rhombohedral LaLiSe2 in R-3m by WC → effective mass of electrons 0.46 m₀
La$_{3}$SnN$_{2}$ in I4/mmm, pressurized to 1 GPa by AM05 → density of states within about 0.2 eV of the Fermi energy 0.553 states/eV per atom
PS2 in C2/m by HSE06+D3 → ρ 2.457 g/cm³, ⟨d$_{NN}$⟩ 2.069 Å, unit-cell parameter a 12.30 Å, unit-cell parameter b 3.515 Å, lattice constant c 6.576 Å, lattice parameter β (conventional cell) 115.3 degrees
PbZn3Se3Te in Pmm2 by PBEsol → ΔH$_{f}$ -0.46 eV per atom